First-principles data

Crystal & Symmetry & System & Functional & Remark & Result \\
\hline
bare (111) face of copper & - & reaction CoCp2 → Co(C5H5)* + C5H5* (CoCp2 = bis(cyclopentadienyl)cobalt) at a full inhibitor layer of butanethiol (bound by BuSH → C4H9S* + ½ H2; 6.1 per nm²), less one molecule per cell,, A = 1.48 nm², P = 10 Pa & transition-state theory on r²SCAN+rVV10 & not checked against measurements; a surface atom is drawn up, over an unknown barrier; from a constrained structure, not a true saddle; the final products' energy is unknown; with estimated vibrations & log10 of the net turnover frequency in s⁻¹ at 150 °C, neglecting competing reactions -38.4; log10 of the net turnover frequency in s⁻¹ at 250 °C, neglecting competing reactions -31.0; log10 of the net turnover frequency in s⁻¹ at 350 °C, neglecting competing reactions -26.0 \\
reaction Al(CH3CH(CH2)CH3)2Cl* → Al(CH3CH(CH2)CH3)Cl* + CH3CH(CH2)CH3* on Al-terminated θ-CuAl2(001) & - & - & RPBE//rev-vdW-DF2 & this method puts whole depositions too far uphill & reaction energy at infinite separation of the adsorbed species -0.31 eV \\
a-InGaSnO_x (In:Ga:Sn = 4:1:1) & - & - & DFT-r2SCAN & a learned potential made the glass; not checked against measurements & mean Bader charge per In atom 1.95 e; mean Bader charge per Ga atom 1.95 e; mean Bader charge per Sn atom 2.54 e; mean Bader charge per O atom -1.29 e \\
reaction TaH2F(g) + e⁻ → TaH2(g) + F⁻(g) & - & - & ωB97M-V//ωB97X-D3(BJ) & not checked against measurements; a ground state's spin is unsure & thermochemical onset at 0 K 3.56 eV \\
gas-phase ion-pair formation e⁻ + SnMe(OH) → Sn(OH)⁺ + CH3⁻ + e⁻ & - & - & r²SCAN-D4//ωB97X-D3(BJ) & not checked against measurements & thermochemical onset at 0 K 9.20 eV \\
splitting of the silicon model compound Si(SiH3)F2-SiH3 at the Si-Si bond by the OH⁻ anion in water & - & 3 additional explicit water molecules, 1 M etchant, associative mechanism & PBE0-D3(BJ)/SMD//B3LYP-D4 & this method missed its lab check; the change with temperature is unreliable & log10 of the reaction rate per bond in 1/s from the Eyring equation at 80 °C with 1 M etchant 5.8 \\
gas-phase electron-impact dissociative ionization YCl3 + e⁻ → Cl⁺ + YCl2 + 2e⁻ & - & - & CCSD(T)//ωB97X-D3(BJ) & not checked against measurements & thermochemical onset at 0 K 18.20 eV \\
clean m-HfO2(-111) & - & surface O atom (bonded to 2 Hf, and to Si of the adsorbate; 0.1 Å above the adsorbate-free surface's top heavy atom) beside the adsorbed product of the step SiMe3(NMe2) → SiMe3* + NMe2*, adsorbed at a surface density of 0.76 × 10¹⁴ per cm² & HSE06 ΔSCF on r²SCAN+rVV10 geometries & its lab check passed, but had no case like this; the product may have lower forms & O 1s XPS binding energy referred to the vacuum level of the surface before adsorption and calibrated to a single measured peak 536.13 eV; XPS chemical shift of O 1s from the substrate component 0.65 eV \\
a parallel bilayer of Bi2Se3 on InSe midway between AbbA BcAbC and AbbA CaBcA stacking & - & sites lettered from the bottom, anions in capitals, strained to a common lattice & DFT (LDA) & not checked against measurements & energy relative to AbbA BcAbC stacking 23.84 meV per unit cell; interlayer distance between facing atomic planes 2.875 Å; potential step (top vacuum minus bottom vacuum) -33.0 mV \\
CH3CHCH2N(CH3)CH3(ads) → CH3CCH2N(CH3)CH3(ads) + H(ads) on NiSi(111) with mixed Ni/Si termination & - & - & rev-vdW-DF2 & - & C-H bond length in the transition state (breaking bond) 1.83 Å; ν‡ (magnitude of the imaginary frequency, fixed slab) 701 1/cm; q_Bader(ads) at the TS -0.88 e; ZPE(TS) − ZPE(reactant state) -0.15 eV \\
Si36F8O68 model of FSG (SiOF) containing 7 atom % F & - & one NO molecule, at the migration bottleneck of one glass model, centred 2.49 Å from the nearest atom before gas insertion, tightest contact 2.58 Å from guest N to host F & PBE0-D3(BJ) on r²SCAN+rVV10 geometries & not checked against measurements; the glass is a bond-switching model; the search can miss sites where the gas takes an electron or reacts & permeation activation energy EP (maximum along the most favorable pathway through the glass, measured from the free gas) 0.10 eV; percolation barrier for diffusion through the glass, measured from the deepest site 0.37 eV \\
cyclo[CH2CH2CH2CHCH] adsorbed on Rh(211) & - & - & detailed balance with unit sticking on rev-vdW-DF2 & this method missed its lab check on binding energies & log10 of the desorption rate constant in s⁻¹ at 200 °C -2.3; log10 of the desorption rate constant in s⁻¹ at 300 °C 1.1; log10 of the desorption rate constant in s⁻¹ at 400 °C 3.4 \\
4H-silicon carbide & P63mc & F incorporated on the C sublattice (F_C), C_k site, net magnetic moment 0 μB when the charge is +1 and 1 μB when it is 0 & DFT-r2SCAN & from an extrapolated curve; such values missed their lab check & Franck–Condon relaxation energy in charge state 0 after a vertical transition from charge state +1 0.50 eV; S (q = 0, from the q = +1 geometry) 12 \\
beta-silicon nitride & - & P–H complex (P_Si–H_i), charge 0, atom: N with 1 H at 1.01 Å and 2 Si at 1.69 Å, 1.0 Å from the defect & DFT-r2SCAN & - & ground-state Bader charge of N -2.01 e; defect-induced change in the Bader charge on nitrogen 0.30 e \\
a-In–Ga–Zn–O with cation ratio In:Ga:Zn = 1:3:6 & - & O atom (bonded to 1 In and 3 Zn; 3.09 Å from the defect) at an O vacancy holding one H (charge +1; as H on metal; the missing O was bonded to 1 Ga and 3 Zn; nearest metals Zn at 1.7 Å, Zn at 1.9 Å, Zn at 2.2 Å, Ga at 2.9 Å and Zn at 2.9 Å) & DFT-r2SCAN & such values missed their lab check; a learned potential made the glass; the sign means little, as η is near 1 & ¹⁷O C_Q -1.88 MHz; electric-field-gradient (EFG) asymmetry η 0.94 \\
one Fe atom on free-standing monolayer 1T-HfS2 with two S vacancies, one in each face and as close as they can be & - & - & HSE06+rVV10 on r²SCAN+rVV10 geometries & not checked against measurements; assumes that the spin changes freely & ΔE‡ for passage through the sheet, relative to the landing site 2.05 eV \\
Si dangling bond (backed by two N and one O) with added OH near the interface of Si4O5N2 on Si(001) & - & at a depth of 1.9 Å in amorphous Si4O5N2 from interface 1 & DFT-r2SCAN & one site in one model; the site was built around H, so may be tight; a lower structure may be missing; not checked against measurements & OH binding energy (positive = bound) vs. the free radical, charge state 0 before and after 5.66 eV; binding energy (positive if bound) relative to a free OH radical (Fermi level at the VBM of Si) 4.97 eV; binding energy (positive if bound) relative to a free OH radical (Fermi level at mid-gap of Si) 5.35 eV; binding energy (positive if bound) relative to a free OH radical (Fermi level at the CBM of Si) 5.66 eV \\
(Y, Ta)-codoped t-ZrO2 (P42/nmc) with dopants on 3.12% and 3.12% of cation sites, respectively & - & fully relaxed, single Zr30YTaO64 SQS & DFT-r2SCAN & the same calculation in r2SCAN+rVV10 missed its lab check & ΔE vs. Pca2_1 27.3 meV per formula unit \\
bixbyite In2O3 & Ia-3 & N on O's site next to Si on In's site, charge +1, spin 1/2, on the In site with 6 O at a mean 2.19 Å, about C1 symmetry, nucleus: In with 1 N at 2.12 Å and 4 O at 2.17 to 2.22 Å, 2.12 Å from the atom with the most spin & PBEsol on HSE06 geometries & this charge is never the stable one & spin density integrated over the atom's Voronoi cell -0.004 electrons \\
La6Pd13Zn4 & Im-3m & - & DFT-r2SCAN & - & unit cell dimension a 9.713 Å \\
diamond cubic Si & Fd-3m & B on Si's site next to interstitial Cr, charge +1, spin 2, about Cs symmetry, nucleus: Cr with 1 B at 2.23 Å and 9 Si at 2.47 to 2.82 Å, part of the defect and with the most spin & DD-PBE0 on HSE06 geometries & - & spin density integrated over the atom's Voronoi cell 3.197 electrons \\
the reaction CH3NCH2* → CH3NCH* + H* on Al-terminated Al3Ta(110) & - & - & rev-vdW-DF2 & not checked against measurements & reaction energy at infinite separation of the adsorbed species 0.60 eV \\
a-In–Ga–Zn–O with cation ratio In:Ga:Zn = 10:1:1 & - & O atom (bonded to 3 In and 1 Zn; 3.34 Å from the defect) at an O vacancy (charge 0; the missing O was bonded to 4 In; nearest metals In at 1.9 Å, In at 2.1 Å, In at 2.3 Å, In at 2.3 Å and In at 3.4 Å) & DFT-r2SCAN & such values missed their lab check; a learned potential made the glass & ¹⁷O C_Q 2.35 MHz; electric-field-gradient (EFG) asymmetry η 0.82 \\
CH3C(CH3)NH adsorbed on the N-terminated (10-11) surface of ε-TaN & - & - & detailed balance with unit sticking on r²SCAN+rVV10//rev-vdW-DF2 & the same calculation in rev-vdW-DF2 missed its lab check on binding energies & log10 of the desorption rate constant in s⁻¹ at 200 °C -16.2; log10 of the desorption rate constant in s⁻¹ at 300 °C -10.2; log10 of the desorption rate constant in s⁻¹ at 400 °C -5.9 \\